First-principles data

* Sr₅Br₈Cl₂ [P4/n, no. 85]: r2SCAN+rVV10 vibrational free energy F_vib at T = 50 K 19 meV/atom, vibrational free energy F_vib at T = 100 K 12 meV/atom, vibrational free energy F_vib at T = 200 K -16 meV/atom, vibrational free energy F_vib at T = 298 K -56 meV/atom, vibrational free energy F_vib at T = 600 K -223 meV/atom, vibrational free energy F_vib at T = 1000 K -504 meV/atom
* Zr₃Fe₂Si₃ [Cmcm, no. 63]: r2SCAN vibrational free energy F_vib at T = 50 K 44 meV/atom, vibrational free energy F_vib at T = 100 K 42 meV/atom, vibrational free energy F_vib at T = 200 K 30 meV/atom, vibrational free energy F_vib at T = 298 K 8 meV/atom, vibrational free energy F_vib at T = 600 K -100 meV/atom, vibrational free energy F_vib at T = 1000 K -301 meV/atom
* M-fergusonite SmNbO₄: r2SCAN vibrational free energy F_vib at T = 50 K 66 meV/atom, vibrational free energy F_vib at T = 100 K 65 meV/atom, vibrational free energy F_vib at T = 200 K 55 meV/atom, vibrational free energy F_vib at T = 298 K 38 meV/atom, vibrational free energy F_vib at T = 600 K -51 meV/atom, vibrational free energy F_vib at T = 1000 K -223 meV/atom
* WMo3Te2Se2S4 [P3m1]: r2SCAN+rVV10 vibrational free energy F_vib at T = 50 K 42 meV/atom, vibrational free energy F_vib at T = 100 K 40 meV/atom, vibrational free energy F_vib at T = 200 K 26 meV/atom, vibrational free energy F_vib at T = 298 K 3 meV/atom, vibrational free energy F_vib at T = 600 K -109 meV/atom, vibrational free energy F_vib at T = 1000 K -317 meV/atom
* Sr₃(BO₃)P [P6₃/mmc, no. 194]: r2SCAN vibrational free energy F_vib at T = 50 K 66 meV/atom, vibrational free energy F_vib at T = 100 K 63 meV/atom, vibrational free energy F_vib at T = 200 K 50 meV/atom, vibrational free energy F_vib at T = 298 K 28 meV/atom, vibrational free energy F_vib at T = 600 K -76 meV/atom, vibrational free energy F_vib at T = 1000 K -268 meV/atom
* Ba₂PtHfO₆ [Fm3̄m, no. 225]: r2SCAN vibrational free energy F_vib at T = 50 K 57 meV/atom, vibrational free energy F_vib at T = 100 K 55 meV/atom, vibrational free energy F_vib at T = 200 K 43 meV/atom, vibrational free energy F_vib at T = 298 K 23 meV/atom, vibrational free energy F_vib at T = 600 K -77 meV/atom, vibrational free energy F_vib at T = 1000 K -265 meV/atom
* vacancy-ordered double perovskite Cs2PtCl6 [Fm-3m]: r2SCAN+rVV10 vibrational free energy F_vib at T = 50 K 28 meV/atom, vibrational free energy F_vib at T = 100 K 22 meV/atom, vibrational free energy F_vib at T = 200 K -2 meV/atom, vibrational free energy F_vib at T = 298 K -37 meV/atom, vibrational free energy F_vib at T = 600 K -188 meV/atom, vibrational free energy F_vib at T = 1000 K -446 meV/atom
* α-Cu₂P₂O₇: r2SCAN vibrational free energy F_vib at T = 50 K 90 meV/atom, vibrational free energy F_vib at T = 100 K 88 meV/atom, vibrational free energy F_vib at T = 200 K 80 meV/atom, vibrational free energy F_vib at T = 298 K 66 meV/atom, vibrational free energy F_vib at T = 600 K -11 meV/atom, vibrational free energy F_vib at T = 1000 K -163 meV/atom